Ti4Pt4Ge3Si [Cm], neutral Pt-on-Ge antisite (site 1 of 3), 36-atom cell | N12 (remark: doubtful: the moment doesn't fit the electron count, so bands are partly filled on this k-mesh) | total spin magnetic moment of the cell 1.014 μB | maximum atom-resolved spin moment 0.116 μB